DFT results

Q: What does WC give for a neutral C interstitial in hexagonal AlTi$_{4}$SiC$_{2}$ (space group P$\bar{6}$m2, hexagonal) (supercell of 32 atoms)?
A: The density of states N(E) averaged over approximately E$_{F}$ ± 0.4 eV is 0.437 states/eV per atom.

Task: estimate the HISS result for FeB-type TiB.
Answer: density of states N(E) averaged over approximately E$_{F}$ ± 0.4 eV 0.333 states/eV per atom

Q: What does HSE06 give for neutral Au on the In site (5-fold site) in tetragonal In$_{3}$AuBa (space group I4mm, tetragonal) (supercell of 25 atoms)?
A: The density of states N(E) averaged over approximately E$_{F}$ ± 0.4 eV is 0.393 states/eV per atom.

Task: estimate the HSE12 result for a neutral vacancy on the Nb sublattice (site 1 of 2) in rhombohedral Nb$_{3}$CN$_{2}$ (space group R32, rhombohedral) (supercell of 48 atoms).
Answer: density of states N(E) averaged over approximately E$_{F}$ ± 0.4 eV 0.266 states/eV per atom

Q: What does BEEF-vdW give for neutral Al on the Y site in tetragonal AlSc$_{2}$Y (space group P4/mmm, tetragonal) (supercell of 32 atoms)?
A: The density of states N(E) averaged over approximately E$_{F}$ ± 0.4 eV is 1.229 states/eV per atom.

Q: What does optB88-vdW give for a neutral Mo interstitial in orthorhombic VMo$_{2}$WSe$_{8}$ (space group Pmm2, orthorhombic) (supercell of 24 atoms) (remark: doubtful: the cells may differ in a second way, such as a distortion that only some of them made, so their differences needn't come from the stated change)?
A: The density of states N(E) averaged over approximately E$_{F}$ ± 0.4 eV is 0.290 states/eV per atom.

Task: estimate the r2SCAN+SOC result for Bi substituting for Al in beta1-Cu3Al (space group Fm-3m) (1 in 8).
Answer: density of states N(E) averaged over approximately E$_{F}$ ± 0.4 eV 0.269 states/eV per atom

Task: estimate the HSE06 result for neutral In on the Ni site in tetragonal InAu$_{2}$Ni (space group P4/mmm, tetragonal) (supercell of 32 atoms).
Answer: density of states N(E) averaged over approximately E$_{F}$ ± 0.4 eV 0.354 states/eV per atom